Calculated properties

r²SCAN run on Tl2SrCr2O8 (R-3m) finished: bulk/shear modulus ratio = 5.17, v_l = 2.92 km/s, shear sound velocity = 1.14 km/s, v_m = 1.30 km/s, T_Debye = 154 K, amorphous limit of the lattice thermal conductivity = 0.46 W m-1 K-1
r²SCAN run on HfZr5N6 (C2/m) (remark: metallic, and in good metals electrons carry most of the heat) finished: bulk/shear modulus ratio = 1.69, v_l = 7.57 km/s, shear sound velocity = 4.36 km/s, v_m = 4.84 km/s, T_Debye = 629 K, amorphous limit of the lattice thermal conductivity = 1.7 W m-1 K-1
r2SCAN+rVV10 run on La8Sb5As (I-4) (remark: metallic, and in good metals electrons carry most of the heat) finished: bulk/shear modulus ratio = 2.01, v_l = 3.85 km/s, shear sound velocity = 2.11 km/s, v_m = 2.35 km/s, T_Debye = 221 K, amorphous limit of the lattice thermal conductivity = 0.45 W m-1 K-1
r²SCAN run on TaV3Mo8 (Cmmm) (remark: metallic, and in good metals electrons carry most of the heat) finished: bulk/shear modulus ratio = 2.56, v_l = 6.14 km/s, shear sound velocity = 3.11 km/s, v_m = 3.49 km/s, T_Debye = 419 K, amorphous limit of the lattice thermal conductivity = 1.1 W m-1 K-1
r²SCAN run on ZrVO4F (C2/m) finished: bulk/shear modulus ratio = 2.96, v_l = 6.89 km/s, shear sound velocity = 3.33 km/s, v_m = 3.74 km/s, T_Debye = 468 K, amorphous limit of the lattice thermal conductivity = 1.3 W m-1 K-1
r²SCAN run on Mn2Pd6Cu (P42/mnm) (remark: metallic, and in good metals electrons carry most of the heat) finished: bulk/shear modulus ratio = 2.89, v_l = 4.77 km/s, shear sound velocity = 2.32 km/s, v_m = 2.61 km/s, T_Debye = 318 K, amorphous limit of the lattice thermal conductivity = 0.88 W m-1 K-1
r²SCAN run on AgVTeO6 (P-31c) finished: bulk/shear modulus ratio = 3.13, v_l = 4.69 km/s, shear sound velocity = 2.22 km/s, v_m = 2.49 km/s, T_Debye = 319 K, amorphous limit of the lattice thermal conductivity = 0.94 W m-1 K-1
r²SCAN run on MgAg14Sn (P4/mmm) (remark: metallic, and in good metals electrons carry most of the heat) finished: bulk/shear modulus ratio = 3.48, v_l = 3.71 km/s, shear sound velocity = 1.69 km/s, v_m = 1.90 km/s, T_Debye = 217 K, amorphous limit of the lattice thermal conductivity = 0.58 W m-1 K-1
r2SCAN+rVV10 run on POCl2F (P21/c) finished: bulk/shear modulus ratio = 1.77, v_l = 2.89 km/s, shear sound velocity = 1.64 km/s, v_m = 1.82 km/s, T_Debye = 198 K, amorphous limit of the lattice thermal conductivity = 0.46 W m-1 K-1
r²SCAN run on Ca2HfPt4Ge3 (P-4m2) (remark: metallic, and in good metals electrons carry most of the heat) finished: bulk/shear modulus ratio = 3.61, v_l = 3.90 km/s, shear sound velocity = 1.75 km/s, v_m = 1.98 km/s, T_Debye = 220 K, amorphous limit of the lattice thermal conductivity = 0.58 W m-1 K-1
r²SCAN run on Ti6Co2Ni (Fmmm) (remark: metallic, and in good metals electrons carry most of the heat) finished: bulk/shear modulus ratio = 1.91, v_l = 6.39 km/s, shear sound velocity = 3.55 km/s, v_m = 3.95 km/s, T_Debye = 483 K, amorphous limit of the lattice thermal conductivity = 1.3 W m-1 K-1
r2SCAN+rVV10 run on Ba3V2S8 (R-3m) finished: bulk/shear modulus ratio = 2.28, v_l = 4.30 km/s, shear sound velocity = 2.26 km/s, v_m = 2.53 km/s, T_Debye = 255 K, amorphous limit of the lattice thermal conductivity = 0.56 W m-1 K-1
r²SCAN run on BaAl(BO3)F2 (P-62c) finished: bulk/shear modulus ratio = 1.83, v_l = 5.52 km/s, shear sound velocity = 3.10 km/s, v_m = 3.45 km/s, T_Debye = 447 K, amorphous limit of the lattice thermal conductivity = 1.2 W m-1 K-1
r2SCAN+U run on CeVO3 (P21/c) finished: bulk/shear modulus ratio = 2.11, v_l = 6.69 km/s, shear sound velocity = 3.61 km/s, v_m = 4.03 km/s, T_Debye = 523 K, amorphous limit of the lattice thermal conductivity = 1.5 W m-1 K-1
r²SCAN run on Mg4Pd2InGa (P-6m2) (remark: metallic, and in good metals electrons carry most of the heat) finished: bulk/shear modulus ratio = 2.24, v_l = 4.77 km/s, shear sound velocity = 2.52 km/s, v_m = 2.82 km/s, T_Debye = 315 K, amorphous limit of the lattice thermal conductivity = 0.77 W m-1 K-1
r²SCAN run on FeTh2S5 (C2/c) finished: bulk/shear modulus ratio = 2.48, v_l = 4.57 km/s, shear sound velocity = 2.34 km/s, v_m = 2.62 km/s, T_Debye = 280 K, amorphous limit of the lattice thermal conductivity = 0.66 W m-1 K-1
r²SCAN run on Ti6TaZn5 (Immm) (remark: metallic, and in good metals electrons carry most of the heat) finished: bulk/shear modulus ratio = 2.61, v_l = 5.16 km/s, shear sound velocity = 2.60 km/s, v_m = 2.91 km/s, T_Debye = 346 K, amorphous limit of the lattice thermal conductivity = 0.92 W m-1 K-1
r²SCAN run on La2Au4Zn3Al (P-4m2) (remark: metallic, and in good metals electrons carry most of the heat) finished: bulk/shear modulus ratio = 7.01, v_l = 3.34 km/s, shear sound velocity = 1.16 km/s, v_m = 1.32 km/s, T_Debye = 143 K, amorphous limit of the lattice thermal conductivity = 0.42 W m-1 K-1
r²SCAN run on In2Ga4O9 (P-3c1) finished: bulk/shear modulus ratio = 2.50, v_l = 6.89 km/s, shear sound velocity = 3.52 km/s, v_m = 3.94 km/s, T_Debye = 534 K, amorphous limit of the lattice thermal conductivity = 1.6 W m-1 K-1
r2SCAN+rVV10 run on Na2Pb2US6 (C2/m) finished: bulk/shear modulus ratio = 1.87, v_l = 3.28 km/s, shear sound velocity = 1.83 km/s, v_m = 2.04 km/s, T_Debye = 206 K, amorphous limit of the lattice thermal conductivity = 0.45 W m-1 K-1
r²SCAN run on YCrFe11 (Imm2) (remark: metallic, and in good metals electrons carry most of the heat) finished: bulk/shear modulus ratio = 1.78, v_l = 5.74 km/s, shear sound velocity = 3.25 km/s, v_m = 3.61 km/s, T_Debye = 454 K, amorphous limit of the lattice thermal conductivity = 1.2 W m-1 K-1
r2SCAN+rVV10 run on Hf2TaSe6 (C2/m) (remark: metallic, and in good metals electrons carry most of the heat) finished: bulk/shear modulus ratio = 1.78, v_l = 2.92 km/s, shear sound velocity = 1.65 km/s, v_m = 1.84 km/s, T_Debye = 188 K, amorphous limit of the lattice thermal conductivity = 0.41 W m-1 K-1
r²SCAN run on BaBe(PO4)F (Cc) finished: bulk/shear modulus ratio = 1.91, v_l = 5.57 km/s, shear sound velocity = 3.10 km/s, v_m = 3.45 km/s, T_Debye = 443 K, amorphous limit of the lattice thermal conductivity = 1.2 W m-1 K-1
r²SCAN run on CaAuZn2Al (Imm2) (remark: metallic, and in good metals electrons carry most of the heat) finished: bulk/shear modulus ratio = 3.32, v_l = 3.90 km/s, shear sound velocity = 1.81 km/s, v_m = 2.04 km/s, T_Debye = 225 K, amorphous limit of the lattice thermal conductivity = 0.58 W m-1 K-1
r²SCAN run on ScVP (P4/nmm) (remark: metallic, and in good metals electrons carry most of the heat) finished: bulk/shear modulus ratio = 1.78, v_l = 7.51 km/s, shear sound velocity = 4.26 km/s, v_m = 4.73 km/s, T_Debye = 568 K, amorphous limit of the lattice thermal conductivity = 1.4 W m-1 K-1
r²SCAN run on Ni3Co3S8 (R-3m) (remark: metallic, and in good metals electrons carry most of the heat) finished: bulk/shear modulus ratio = 2.29, v_l = 6.49 km/s, shear sound velocity = 3.41 km/s, v_m = 3.82 km/s, T_Debye = 466 K, amorphous limit of the lattice thermal conductivity = 1.2 W m-1 K-1
r²SCAN run on Y5RhS4 (I4/mmm) (remark: metallic, and in good metals electrons carry most of the heat) finished: bulk/shear modulus ratio = 1.88, v_l = 5.49 km/s, shear sound velocity = 3.06 km/s, v_m = 3.41 km/s, T_Debye = 364 K, amorphous limit of the lattice thermal conductivity = 0.83 W m-1 K-1
r2SCAN+rVV10 run on SiSeS (Ima2) finished: bulk/shear modulus ratio = 2.11, v_l = 2.96 km/s, shear sound velocity = 1.59 km/s, v_m = 1.78 km/s, T_Debye = 178 K, amorphous limit of the lattice thermal conductivity = 0.39 W m-1 K-1
r²SCAN run on Sr3Ag3Zn8 (Immm) (remark: metallic, and in good metals electrons carry most of the heat) finished: bulk/shear modulus ratio = 2.51, v_l = 3.64 km/s, shear sound velocity = 1.85 km/s, v_m = 2.08 km/s, T_Debye = 226 K, amorphous limit of the lattice thermal conductivity = 0.55 W m-1 K-1
r²SCAN run on Sc3CuN (Imma) (remark: metallic, and in good metals electrons carry most of the heat) finished: bulk/shear modulus ratio = 1.75, v_l = 6.91 km/s, shear sound velocity = 3.94 km/s, v_m = 4.37 km/s, T_Debye = 514 K, amorphous limit of the lattice thermal conductivity = 1.3 W m-1 K-1
r2SCAN+rVV10 run on rock-salt AmSb (remark: metallic, and in good metals electrons carry most of the heat) finished: bulk/shear modulus ratio = 2.06, v_l = 2.93 km/s, shear sound velocity = 1.59 km/s, v_m = 1.78 km/s, T_Debye = 167 K, amorphous limit of the lattice thermal conductivity = 0.34 W m-1 K-1
r²SCAN run on V5Pt4Ga (P4/mmm) (remark: metallic, and in good metals electrons carry most of the heat) finished: bulk/shear modulus ratio = 1.63, v_l = 5.27 km/s, shear sound velocity = 3.07 km/s, v_m = 3.40 km/s, T_Debye = 418 K, amorphous limit of the lattice thermal conductivity = 1.1 W m-1 K-1